| Crystal | Space group | System | Functional | Result | experiment |
|---|---|---|---|---|---|
| V4Mo3Fe | P4/mmm | neutral Fe-on-Mo antisite (8-fold site), 32-atom cell, from the pure elements | SevenNet-0 (machine-learned potential) | ΔE$_f$ 0.54 eV | - |
| HgMgI$_2$ | P6$_3$/mmc | - | HSE06 | computed max. energy gap near E$_F$ 3.590 eV; computed energy of the lowest unoccupied state relative to the highest occupied state 3.590 eV | - |
| tetragonal WB | - | (100) slab, thickness t = 6.2 Å | HSE06 | computed VBM–CBM gap 0.00 eV | bulk WB (I41/amd): band gap 0 eV (a metal, no gap) |
| Co$_2$Ge | P4/nmm | (001) slab, thickness t = 5.8 Å | PBEsol+DMFT | computed VBM–CBM gap 0.00 eV | bulk Co2Ge (hexagonal, P63/mmc): band gap 0 eV (metallic, no gap) |